freestanding (111)-oriented Hf0.5Zr0.5O2 thin film 2 cation layers thick, cut from the ferroelectric orthorhombic Pca2_1 phase, polar axis c, Hf and Zr in alternate planes, with 1 × (OH⁻ added on the positive face and H⁺ added on the negative face) per 45 Å² cell
functional: r2SCAN+rVV10
remark: not checked against measurements
Δd_1,2/d_bulk (cation layers counted from the positive-polarization face): 0.3 %

AlN, Hf dopant on an Al site (Hf_Al), charge +1, atom: Al with 4 N at 1.88 to 1.96 Å, 4.9 Å from the defect
functional: HSE06 ΔSCF on r2SCAN geometries
remark: such values missed their lab check, which had only other elements
Al 2p binding energy shift with respect to the pristine bulk: 0.58 eV

gaseous SbCl5⁺, doublet, cation of: antimony pentachloride
functional: ωB97X-D3(BJ)
ZPE correction: 0.164 eV
harmonic wavenumber of the lowest-frequency vibration: 41 cm⁻¹
harmonic wavenumber of the highest-frequency mode: 470 cm⁻¹

low-density non-crystalline InGaZnO4 (mass density 4.75 g/cm³), H atom (neighbours In at 1.91 Å (which has 5 O), In at 2.04 Å (5 O); nearest O at 2.49 and 2.52 Å) at an O vacancy holding two H (charge 0; as two H on metals; the missing O was bonded to 2 In and 1 Ga; nearest metals Ga at 1.7 Å, In at 2.0 Å, In at 2.4 Å, Ga at 3.3 Å and Zn at 3.8 Å)
functional: HSE06 on r2SCAN geometries
remark: such values missed their lab check, which had only other elements; a learned potential made the glass; the sign means little, as η is near 1
²H quadrupole coupling constant C_Q: 0.032 MHz
asymmetry parameter of the nuclear quadrupole interaction: 0.97

an SnS-type monolayer of GeS, at +4% strain along the zigzag axis with the other axis held, in a form with the cell's two metals shifted opposite ways, on the polar form's lattice
functional: r2SCAN meta-GGA
remark: not checked against measurements
relative energy (polar phase set to zero): 223.90 meV per 4-atom cell

otherwise uncovered (10-10) surface of In0.25Ga0.75N, reaction Mg(C5H5)2(g) + NH2* → NH(MgC5H5)* + C5H6(g) (exchange with a surface group; the two bonds swap partners) at a surface Ga atom, a neighbouring N bears H, 1.39 nm² cell
functional: transition-state theory on RPBE//r2SCAN+rVV10
remark: not checked against measurements; a higher saddle may lie on the way; a lower path may exist; crowded by its periodic images; one random arrangement of the alloy; the products lie above the transition state; the saddle covers only a later part of the step
log10 of the rate constant in s⁻¹ from the start of the path at 700 °C: 6.0
log10 of the rate constant in s⁻¹ from the start of the path at 900 °C: 7.2
log10 of the rate constant in s⁻¹ from the start of the path at 1100 °C: 8.1

Ag (Fm-3m), Re on Ag's site
functional: DFT (PBEsol)
local moment of the impurity atom: 0.0 μ_B
difference in total spin moment between the defective and perfect supercells, M(defect) − M(perfect): 0.0 μ_B

the gas-phase dissociative ionization e⁻ + MoOCl(OtBu) → MoCl(OtBu) + O⁺ + 2 e⁻
functional: r2SCAN-D4//ωB97X-D3(BJ)
remark: not checked against measurements
0 K thermochemical threshold energy: 20.54 eV

reaction IrCp(CO)2(g) → Ir(s) + 19/4 C(s) + CO2(g) + 5/4 CH4(g)
functional: optB88-vdW//rev-vdW-DF2
remark: this method missed its lab check, putting depositions too far uphill
reaction energy (electronic): -3.68 eV
reaction free energy at 200 °C with each gas at 1 bar: -4.13 eV
reaction free energy at 300 °C with each gas at 1 bar: -4.22 eV
reaction free energy at 400 °C with each gas at 1 bar: -4.31 eV

ionizing electron–molecule collision e + As(NH2) → NH2 + As⁺ + 2e in the gas phase
functional: ωB97M-V//ωB97X-D3(BJ)
remark: not checked against measurements; a ground state's spin is unsure; an atom's spin-orbit lowering may be too small
0 K thermochemical threshold energy: 12.25 eV

Ag_Mo defect 0.6 Å beneath the Si-terminated (110) surface of Mo3Si
functional: r2SCAN+rVV10 on rescaled rev-vdW-DF2 geometries
remark: the same calculation in rev-vdW-DF2 missed its lab check on pure metals
substitutional energy of Ag at the Mo site (μ_Ag and μ_Mo from the pure solids): 0.96 eV
energy of the impurity at this site relative to the same kind of site 4.1 Å deep (negative means more stable here): -2.01 eV

bare (0001)-oriented ruthenium surface, O atom (bonded to C, and to Ru of the surface; one of 2 alike) of intact adsorbed RuCpEt(CO)2, coverage 0.99 per nm²
functional: r2SCAN on r2SCAN+rVV10 geometries
remark: at best metastable, as a reacted form is lower
initial-state Bader charge of O (no core hole): -1.12 e
QTAIM charge of O in the presence of the core hole, including the hole's charge: -0.76 e
extra electrons in the adsorbate's Bader volumes with the core hole relative to the ground state (overestimate of charge transfer): 0.85
spread of the O 1s initial-state shifts across like atoms (highest minus lowest): 0.10 eV

CuAl2 (I4/mcm, no. 140), freestanding [001]-oriented nanowire, 1.72 nm in diameter,, 78 atoms per repeat, as Al52Cu26
functional: r2SCAN meta-GGA
remark: this method missed its lab check on elements' work functions
WF: 4.45 eV

bare β-Si3N4 (0001) surface, Cl atom (bonded to Zr) of intact adsorbed ZrCl4, coverage 0.67 per nm²
functional: PBEsol ΔSCF on r2SCAN+rVV10 geometries
remark: not checked against measurements; the surface is metastable, as it has a lower form
ΔE_B(Cl 2p3/2) relative to Zr-bonded Cl in ZrCl4 gas: -2.18 eV

reaction Ti(CH3CH(CH3)O)3(NH)* → Ti(CH3CH(CH3)O)2(NH)* + CH3CH(CH3)O* on N/Ti-terminated TiN(100)
functional: optB88-vdW//rev-vdW-DF2
remark: the same calculation in rev-vdW-DF2 missed its lab check
intrinsic activation energy of the surface step, from the adsorbed reactant: 1.33 eV

the gas-phase ion-pair formation e⁻ + RhH(PF3)3 → Rh(PF3)3⁺ + H⁻ + e⁻
functional: B2GP-PLYP-D3(BJ)//ωB97X-D3(BJ)
remark: not checked against measurements
0 K thermochemical threshold energy: 10.05 eV